| crystal | system | method | remark | ⁶⁷Zn quadrupole coupling constant (C_Q) [MHz] |
|---|---|---|---|---|
| InGaZnO4 in the amorphous phase | Zn atom (bonded to 5 O at 1.96 to 2.31 Å), quenched structure 1, no defects | r²SCAN with semicore states | such values missed their lab check; a learned potential made the glass | -24.3 |